Q: What does PBEsol on r2SCAN+rVV10 geometries give for anatase TiO2 with 1 Ba for Ti and 1 O vacancy in 16 formula units (lowest arrangement found, stress-free, space group P1, the ideal anatase cell's axes a ≤ b) (remark: not checked against measurements; the anatase cell is partly reconstructed)?
A: The average Born effective charge of Ti along the a axis is 6.31 e, the average Z*bb(Ti) is 5.97 e, the average dynamical effective charge of titanium in the c direction is 5.46 e, the average Born effective charge of Ba along the a axis is 3.25 e, the average Z*bb(Ba) is 2.86 e and the average dynamical effective charge of barium in the c direction is 2.92 e.